Computed values

ωB97M-V//ωB97X-D3(BJ) gives the gas-phase bond fission of LaFCl₂ yielding LaFCl + Cl (remark: not checked against measurements) a bond dissociation energy at 0 K of 5.41 eV.
B2GP-PLYP-D3(BJ)//ωB97X-D3(BJ) gives the gas-phase dissociation EtSH → CH2SH + CH3 (parent molecule: ethanethiol) (remark: not checked against measurements) a bond dissociation energy at 0 K of 3.45 eV.
ωB97M-V//ωB97X-D3(BJ) predicts that the gas-phase dissociation PtHMe3 → PtMe3 + H (remark: not checked against measurements) has a bond dissociation energy at 0 K of 2.32 eV.
ωB97M-V//ωB97X-D3(BJ) gives the gas-phase dissociation GeH(vinyl) → GeH + C2H3 (remark: not checked against measurements) a bond dissociation energy at 0 K of 3.14 eV.
B2GP-PLYP-D3(BJ)//ωB97X-D3(BJ) predicts that the gas-phase dissociation SbHCl → SbH + Cl (remark: not checked against measurements) has a bond dissociation energy at 0 K of 3.09 eV.
B2GP-PLYP-D3(BJ)//ωB97X-D3(BJ) gives the gas-phase dissociation SeCl(NH2) → Se(NH2) + Cl (remark: not checked against measurements) a bond dissociation energy at 0 K of 2.48 eV.
B2GP-PLYP-D3(BJ)//ωB97X-D3(BJ) predicts that the gas-phase bond fission of RuOBr₂ yielding RuBr₂ + O (remark: not checked against measurements; a ground state's spin is unsure) has a bond dissociation energy at 0 K of 4.83 eV.
ωB97M-V//ωB97X-D3(BJ) predicts that the reaction TeO₂(OH)₂(g) → TeO₂(OH)(g) + OH(g) (remark: not checked against measurements) has a bond dissociation energy at 0 K of 2.67 eV.
PBE0-D3(BJ)//ωB97X-D3(BJ) predicts that the gas-phase dissociation acac → CH3CCHC(O)CH3 + O (parent molecule: the neutral radical of the acetylacetonato ligand) (remark: not checked against measurements) has a bond dissociation energy at 0 K of 5.43 eV.
B2GP-PLYP-D3(BJ)//ωB97X-D3(BJ) predicts that the gas-phase bond fission of N₂H yielding NH + N (parent molecule: diazenyl radical) (remark: not checked against measurements; the neutral has a lower form) has a bond dissociation energy at 0 K of 5.86 eV.
CCSD(T)//ωB97X-D3(BJ) gives the gas-phase dissociation B(O)H → BO + H (remark: not checked against measurements) a bond dissociation energy at 0 K of 4.74 eV.
ωB97M-V//ωB97X-D3(BJ) gives the gas-phase dissociation MoO2I2 → MoO2I + I (remark: not checked against measurements) a bond dissociation energy at 0 K of 2.66 eV.
B2GP-PLYP-D3(BJ)//ωB97X-D3(BJ) predicts that CHF₂CHF₂(g) dissociating to CHF₂(g) + CHF₂(g) (parent molecule: 1,1,2,2-tetrafluoroethane) (remark: not checked against measurements) has a bond dissociation energy at 0 K of 3.87 eV.
CCSD(T)//ωB97X-D3(BJ) gives the gas-phase dissociation Bi(OMe)2 → Bi(OMe) + OCH3 (remark: not checked against measurements) a bond dissociation energy at 0 K of 2.23 eV.
B2GP-PLYP-D3(BJ)//ωB97X-D3(BJ) gives the gas-phase dissociation MoOI2 → MoOI + I (remark: not checked against measurements) a bond dissociation energy at 0 K of 3.30 eV.
r²SCAN-D4//ωB97X-D3(BJ) gives the gas-phase dissociation NH2F → NHF + H (remark: not checked against measurements) a bond dissociation energy at 0 K of 3.60 eV.
PBE0-D3(BJ)//ωB97X-D3(BJ) predicts that the gas-phase bond fission of ZrOCl₂ yielding ZrCl₂ + O (remark: not checked against measurements) has a bond dissociation energy at 0 K of 7.37 eV.
ωB97M-V//ωB97X-D3(BJ) gives the gas-phase dissociation Ru(CO)3(NCMe) → Ru(CO)2(NCMe) + CO (NCMe: acetonitrile) (remark: not checked against measurements) a bond dissociation energy at 0 K of 1.54 eV.
B2GP-PLYP-D3(BJ)//ωB97X-D3(BJ) gives the gas-phase dissociation SiCl2(NCMe) → SiCl2 + MeCN (NCMe: acetonitrile) (remark: not checked against measurements) a bond dissociation energy at 0 K of 0.45 eV.
r²SCAN-D4//ωB97X-D3(BJ) predicts that the gas-phase bond fission of MoOClI yielding MoClI + O (remark: not checked against measurements) has a bond dissociation energy at 0 K of 6.73 eV.
B2GP-PLYP-D3(BJ)//ωB97X-D3(BJ) predicts that the gas-phase dissociation dmae → (CH3)2NCH2CHO + H (parent molecule: 2-dimethylaminoethoxyl radical) (remark: not checked against measurements) has a bond dissociation energy at 0 K of 0.63 eV.
CCSD(T)//ωB97X-D3(BJ) predicts that the gas-phase bond fission of SbOCl₂ yielding SbCl₂ + O (remark: not checked against measurements) has a bond dissociation energy at 0 K of 2.95 eV.
PBE0-D3(BJ)//ωB97X-D3(BJ) predicts that the gas-phase bond fission of AlFBr₂ yielding AlBr₂ + F (remark: not checked against measurements) has a bond dissociation energy at 0 K of 6.25 eV.
PBE0-D3(BJ)//ωB97X-D3(BJ) predicts that the gas-phase dissociation BCl2(OEt) → BCl2 + OEt (remark: not checked against measurements; a structure keeps a stray imaginary mode) has a bond dissociation energy at 0 K of 5.56 eV.